Computed values

When the gas-phase dissociative ionization e⁻ + GaMe2(iBu) → GaMe2 + iBu⁺ (rearranged) + 2 e⁻ is calculated with PBE0-D3(BJ)//ωB97X-D3(BJ) (remark: not checked against measurements), the thermochemical threshold energy at 0 K is 9.41 eV.
We ran harmonic transition-state theory on rev-vdW-DF2 on the decomposition of chemisorbed or physisorbed SiFI to surface-bound SiF and I on Ni/Si-terminated NiSi(111) (remark: this method missed its lab check on barriers; the saddle has no imaginary mode on a rigid slab; the surface itself rearranges; the saddle is mainly another motion than the bond's breaking) and found that its log10 of the backward rate constant in s⁻¹ (300 °C, per site at unit coverages) is 5.2.
We ran DFT (PBEsol) on TaN (space group Fm-3m) (in tension along [110], other stresses relaxed) (remark: in r2SCAN the structure is unstable, or nearly so, even before it's strained) and found that its true tensile stress (at 7.5% tensile strain) is 12.3 GPa, its true tensile stress (at 7.8% tensile strain) is 12.1 GPa, its true tensile stress (at 8.1% tensile strain) is 11.6 GPa, its true tensile stress (at 8.8% tensile strain) is 10.5 GPa and its true tensile stress (at 10% tensile strain) is 8.93 GPa.
We ran r2SCAN ΔSCF on r2SCAN+rVV10 geometries on a Si atom (in Cl3Si2; bonded to Si, and to 3 O of the surface) of the adsorbed product of the step O-H* + (O)2Si(SiCl3)Cl* → (O)3Si(SiCl3)* + HCl (earlier: Si2Cl6 binds at O-H and loses Cl as HCl, then the grafted group loses Cl as HCl to another O-H; SiCl3 = trichlorosilyl) on a-SiO$_{2}$ functionalized with OH at 4.1 groups/nm² (0.69 nm⁻² coverage) (remark: its lab check passed, but had no case like this; one small patch, and a learned potential made the glass; the surface is metastable, as it has a lower form; the product may have lower forms) and found that its core-level Si 2p3/2 binding energy (from the vacuum level of the adsorbate-free surface, calibrated to one measured line) is 108.75 eV, its core-level Si 2p3/2 binding-energy shift (relative to the substrate's own line) is -0.11 eV, its initial-state part of the Si 2p3/2 shift (relative to the substrate's own line) is 0.32 eV and its final-state (screening) part of the Si 2p3/2 shift (relative to the substrate's own line) is -0.43 eV.
We ran RPBE//rev-vdW-DF2 on the reaction CH3NH* → CH2NH* + H* on Al-terminated θ-CuAl2(001) (remark: not checked against measurements) and found that its reaction energy (each species adsorbed separately) is 0.12 eV.
We ran DFT (PBEsol) on polar orthorhombic (Pca21) HfO2 with Gd on 6.25% of the cation sites and compensating vacancies on 1.56% of the O sites ((001) film at +2% biaxial strain, one quasi-random Hf30Gd2O63 cell, single domain, axis 1 the long one and 3 along the polarization as counted from fluorite) (remark: not checked against measurements) and found that its piezoelectric constant d33,f of a clamped film (along its normal) is -5.88 pm/V.
When Y$_{3}$Ni$_{4}$B$_{4}$C$_{3}$ (space group No. 139) (r²SCAN geometry) is calculated with r2SCAN meta-GGA, the mean Fermi velocity is 4.24 ×10⁵ m/s.
We ran ωB97M-V//PBE0-D3(BJ) on the gas-phase reaction Nb(NEt2)5 + H2O → Nb(NEt2)4(OH) + HNEt2 (remark: not checked against measurements; the barrier from the reactants' complex may be much higher) and found that its activation enthalpy at 298 K (one step, from separated reactants) is 6.6 kJ/mol, its Gibbs energy of activation at 298 K and 1 bar (one step, from separated reactants) is 57 kJ/mol, its Gibbs energy of activation at 500 K and 1 bar (one step, from separated reactants) is 90 kJ/mol and its Gibbs energy of activation at 700 K and 1 bar (one step, from separated reactants) is 122 kJ/mol.
When a single gas-phase pair of neutral K and Te atoms (lowest state found, referenced to the free atoms) is calculated with scalar-relativistic CCSD(T) (remark: not checked against measurements), the interaction energy (0.6 Å apart) is 1021.8 eV, the interaction energy (0.7 Å apart) is 610.1 eV, the interaction energy (0.8 Å apart) is 387.1 eV, the interaction energy (0.9 Å apart) is 258.2 eV, the interaction energy (1 Å apart) is 177.2 eV and the interaction energy (1.1 Å apart) is 123.0 eV.
When Sb replacing N (Sb$_\text{N}$) in hexagonal GaN (spin magnetic moments of 1 and 0 μB in charge states +1 and 0, respectively) is calculated with HISS (remark: such values missed their lab check), the vertical emission energy if radiative (electron capture at charge +1) is 2.25 eV, the vertical photoionization energy (electron release from charge 0) is 3.37 eV, the vertical emission energy if radiative (hole capture at charge 0) is 0.68 eV and the vertical photoionization energy (hole release from charge +1) is 1.81 eV.
We ran transition-state theory on rev-vdW-DF2//r2SCAN+rVV10 on the reaction [C2H3O2]* + Hf(NMe2)4 → NMe2* + [C2H3O2]Hf(NMe2)3* (Hf(NMe2)4 = tetrakis(dimethylamido)hafnium) at a full inhibitor layer of acetic acid (bound by AcOH + OH* → C2H3O2* + H2O; 4.1 per nm²) on amorphous MoO3 with 4.1 OH per nm² (a model of molybdenum's native oxide) (1.46 nm² cell, gas at 10 Pa) (remark: not checked against measurements; a lower path may exist; from a constrained structure, not a true saddle; includes a rearrangement of the surface; one patch of a glass that a learned potential made; the reference layer relaxed to a lower form; with estimated vibrations) and found that its Arrhenius activation energy of the reaction from the adsorbed state (250 °C) is 0.29 eV and its log10 of the rate constant of the reaction from the adsorbed state in s⁻¹ (250 °C) is 9.8.
When gaseous SnOBr⁻ (singlet, anion of: bromooxotin) is calculated with ωB97X-D3(BJ), the zero-point energy is 0.070 eV.
When the gas-phase ion-pair formation e⁻ + GaCl2(OH) → GaCl(OH)⁺ + Cl⁻ + e⁻ is calculated with B2GP-PLYP-D3(BJ)//ωB97X-D3(BJ) (remark: not checked against measurements), the thermochemical threshold energy at 0 K is 8.60 eV.
When Cl_O in amorphous Ga-Zn oxide (Ga:Zn = 1:1) (site: O, original bonds: O–Ga 1.83 Å, O–Ga 1.88 Å, O–Zn 1.99 Å) is calculated with r2SCAN meta-GGA (remark: a learned potential made the glass; not checked against measurements; one site in one model; includes a lasting rearrangement of the glass), the reaction energy of filling the O vacancy (negative if favourable) (from ½Cl2, charge 0 when empty and +1 when filled, Fermi level at the conduction band minimum) is -2.12 eV and the reaction energy of filling the O vacancy (negative if favourable) (from ½Cl2, charge +2 when empty and +1 when filled, Fermi level at the conduction band minimum) is -2.97 eV.
When gaseous W(CO)5(NCMe) (name: (acetonitrile)pentacarbonyltungsten) is calculated with B2GP-PLYP-D3(BJ)//ωB97X-D3(BJ) (remark: not checked against measurements), the vertical ionization energy is 7.54 eV, the adiabatic ionization energy is 7.45 eV, the vertical electron affinity is 0.16 eV, the adiabatic electron affinity (the anion is in loosely held pieces) is 0.90 eV and the anion vertical detachment energy (the anion is in loosely held pieces) is 2.67 eV.
We ran ωB97M-V/SMD//B3LYP-D4 on aqueous-phase Si–N bond breaking by H$_{3}$PO$_{4}$ in silicon nitride modeled by the Si(NH$_{2}$)(OH)$_{2}$-N(SiH$_{3}$)$_{2}$ cluster (3 added explicit waters, c(etchant) = 1 mol/L, along the associative path) (remark: this method missed its lab check; probably overstates the barrier, as another protonated group would leave first; ωB97M-V's Si-N barriers are far below those from measured etch rates) and found that its Gibbs energy barrier at 25 °C (largest rise from the reactants or any minimum reached first) is 47.9 kJ/mol, its log10 of the Eyring rate per bond in s⁻¹ (25 °C, 1 mol/L of etchant) is 4.4 and its log10 of the second-order Eyring rate constant per bond in L mol⁻¹ s⁻¹ (25 °C, dilute limit) is 8.2.
When a Si dangling bond (backed by three Si, a centre of the Pb family) near the interface of SiO$_{2}$/Si$_{0.75}$Ge$_{0.25}$(110) strained to Si (1.0 Å into the Si0.75Ge0.25 from interface 1, Fermi level at the VBM of Si0.75Ge0.25, against H2 molecules) is calculated with HISS (remark: one site in one model; not checked against measurements), the formation energy from the H-passivated site (charge +1) is 1.33 eV, the formation energy from the H-passivated site (charge 0) is 1.23 eV and the formation energy from the H-passivated site (charge -1) is 2.19 eV.
We ran rev-vdW-DF2 on the reaction CH2CCHC* → CHCCHC* + H* on Ru(0001) (remark: this method missed its lab check) and found that its activation barrier from the adsorbed reactant is 0.44 eV.
We ran DD-PBE0 on an O vacancy holding two H in amorphous In-Ga oxide (In:Ga = 3:1) (mean over sites) (remark: a learned potential made the glass; not checked against measurements) and found that its reaction energy per H of filling the vacancy from H2 gas (negative if favourable) (charge 0 when empty and 0 when filled, Fermi level at the conduction band minimum) is 0.17 eV and its reaction energy per H of filling the vacancy from H2 gas (negative if favourable) (charge +2 when empty and 0 when filled, Fermi level at the conduction band minimum) is 0.25 eV.
When the aqueous cleavage of the Ta-N bond of TaO(OH)2-NHTaO(OH)2 (a cluster model of the oxidised surface of a nitride of Ta) by H2O2 (keeping its O-O bond) (3 further explicit waters, etchant at 1 mol/L, a path on which the metal first binds the new group) is calculated with LC-ωPBE-D3(BJ)/SMD//B3LYP-D4 (remark: this method missed its lab check; the change with temperature is unreliable; rough, as its top isn't a saddle; the metal has fewer neighbors than in many solids, so may react far more easily than its film; the metal may hold too few waters; ωB97M-V's barriers on metals are below measured ones; forms with a further bridge, which can be much lower, were left out), the log10 of the Eyring rate per bond in s⁻¹ (80 °C, 1 mol/L of etchant) is 7.9.
We ran PBE0-D3(BJ)//ωB97X-D3(BJ) on F⁻ formation from gaseous TaHF$_{2}$ by electron-induced ion-pair dissociation, leaving TaHF⁺ (remark: not checked against measurements; a ground state's spin is unsure) and found that its thermochemical threshold energy at 0 K is 11.17 eV.
We ran HSE06 hybrid DFT on N replacing O adjacent to N replacing O (N$_\text{O}$–N$_\text{O}$) in anatase TiO$_{2}$ (ground-state structure at each charge state q) (remark: the pair may not be bound; not checked against measurements) and found that its relaxation volume (charge -2, Fermi level at the valence band top) is 4.0 Å³, its relaxation volume (charge -2, Fermi level at the conduction band bottom) is 4.4 Å³, its slope of the formation energy with tensile biaxial strain in the (001) plane (charge -2, Fermi level at the valence band top) is -179 meV/% and its slope of the formation energy with tensile strain under uniaxial stress along [100] (charge -2, Fermi level at the valence band top) is -71 meV/%.
When wurtzite ZnO containing 41.7 at.% magnesium relative to total cations (stress-free, single Zn$_{28}$Mg$_{20}$O$_{48}$ special quasirandom structure, lowest-barrier path found without constraints for polarization reversal in 48 formula units) is calculated with HSE06 on r2SCAN+rVV10 geometries (remark: not checked against measurements; its saddle is one of uniform reversal), the switching barrier is 56.6 meV per formula unit.
When an isolated pair of neutral Se and Rh atoms (lowest electronic state found, head-on collision, by centre-of-mass energy) is calculated with scalar-relativistic ωB97M-V (remark: not checked against measurements), the distance of closest approach (at 1000 eV) is 0.636 Å and the distance of closest approach (at 3000 eV) is 0.4592 Å.